DFT results

formula; space group; case; functional; remark; result
monoclinic Cd1 Li4 N2; #12; (0001)-plane biaxial strain: +2.4%, cell clamped out of plane; HSE; doubtful; Im(ñ) at 589 nm 0.000
InGa3PSb3; Amm2; -3% biaxial strain in the (100) plane; TASK; doubtful; Im(ñ) at 589 nm 0.407
tetragonal Ag2 Bi2 O4 Se2 Zr1; #139; under biaxial strain of -1.5% in the (001) plane; GGA-PBEsol; doubtful; Im(ñ) at 589 nm 0.691
orthorhombic Au1 Pt5; #65; -; r²SCAN; doubtful: two programs disagree under PBEsol; Im(ñ) at 589 nm 4.826
tetragonal Ge1 Nb1 Ta1; #129; -; GGA-PBEsol; doubtful: two programs disagree under PBEsol; Im(ñ) at 589 nm 2.751
orthorhombic C1 N2 Ta3 W1; #44; -; GGA-PBEsol; doubtful: two programs disagree under PBEsol; "Im(ñ) at 589 nm 3.636; Im(ñ) at 193 nm 2.178"
hexagonal Ge1 Ni3 Pt1 Si1; #187; -; GGA-PBEsol; doubtful: two programs disagree under PBEsol; "Im(ñ) at 589 nm 2.662; Im(ñ) at 193 nm 2.204"
orthorhombic Au2 Cu1; #69; I4mm ordered phase; r²SCAN; -; "Im(ñ) at 589 nm 3.026; Im(ñ) at 193 nm 1.512"
rhombohedral Ru1 Zr4; #166; -; r²SCAN; doubtful: two programs disagree under PBEsol; Im(ñ) at 589 nm 3.305
AuBi2S3F; P21/m; -; GGA-PBEsol; doubtful; Im(ñ) at 589 nm 2.130
orthorhombic Cd1 Pt5; #65; -; r²SCAN; doubtful: two programs disagree under PBEsol; "Im(ñ) at 589 nm 4.691; refractive index n (λ = 193 nm) 1.714"
Hf3Mn2Ag; P4/mmm; at 15 GPa; r²SCAN; doubtful: two programs disagree under PBEsol; "Im(ñ) at 589 nm 2.770; refractive index n (λ = 193 nm) 1.801; Im(ñ) at 193 nm 2.407"
tetragonal Co1 Cu1 W1; #107; keeping the WRuCu lattice; r²SCAN; doubtful: two programs disagree under PBEsol; Im(ñ) at 589 nm 3.731
orthorhombic Mo1 S8 Ta1 Ti2; #25; -; rev-vdW-DF2; doubtful; Im(ñ) at 589 nm 0.906
tetragonal N2 Ta1 Ti2 V1; #99; -; r²SCAN; doubtful: two programs disagree under PBEsol; "Im(ñ) at 589 nm 3.122; Im(ñ) at 193 nm 2.300"
monoclinic As7 Ga5 In3 Sb1; #6; -; LAK; doubtful; Im(ñ) at 589 nm 0.521
W3MoO12; I4mm; +2.4% uniaxial strain along [100]; LAK; doubtful; Im(ñ) at 589 nm 0.507
monoclinic As1 S3 Sn1; #12; -; r2SCAN+rVV10; doubtful; "Im(ñ) at 589 nm 0.569; refractive index n (λ = 193 nm) 1.514"
In3PAsSb; Pm; -3.6% uniaxial strain along [100], other dimensions held; HSE; doubtful; Im(ñ) at 589 nm 0.518
cubic Cr7 Sn1; #200; -; GGA-PBEsol; doubtful: two programs disagree under PBEsol; Im(ñ) at 589 nm 4.545
Tl4CdHgSi2S8; P-42m; -; MVS; doubtful; Im(ñ) at 589 nm 0.028
hexagonal Co1 Ga2 Hf6; #189; -; GGA-PBEsol; doubtful: two programs disagree under PBEsol; "Im(ñ) at 589 nm 2.928; Im(ñ) at 193 nm 2.267"
orthorhombic Ag2 Hg1 S2 Se2 Sn1; #42; -; TM; doubtful; Im(ñ) at 589 nm 0.838
CuV2Si2; P4/mbm; -; GGA-PBEsol; doubtful: two programs disagree under PBEsol; Im(ñ) at 589 nm 2.785
orthorhombic As1 Ga3 In1 Sb3; #38; keeping the InAl3AsSb3 lattice; HSE; doubtful; Im(ñ) at 589 nm 1.134
Na2TaVS4; P-62m; -; HSE; doubtful: two programs disagree under PBEsol; Im(ñ) at 589 nm 1.059
monoclinic Cd1 S1 Se1 Sn1; #10; -; HLE17; doubtful; Im(ñ) at 589 nm 1.162
monoclinic S3 Sb4 Se2; #15; -; r2SCAN+rVV10; doubtful; Im(ñ) at 589 nm 1.196
Y2Zn17; R-3m; +2.4% biaxial strain in the (0001) plane; GGA-PBEsol; doubtful; Im(ñ) at 589 nm 4.793
monoclinic C3 Hf1 N1 Ta4; #8; -; GGA-PBEsol; doubtful: two programs disagree under PBEsol; "Im(ñ) at 589 nm 3.672; Im(ñ) at 193 nm 1.931"
tetragonal Ag3 Cu1 S2; #88; under biaxial strain of -0.8% in the (001) plane; GGA-PBEsol; doubtful; Im(ñ) at 589 nm 1.453
CaReF6; R-3; -2.4% uniaxial strain along [0001]; B1WC; -; Im(ñ) at 589 nm 0.000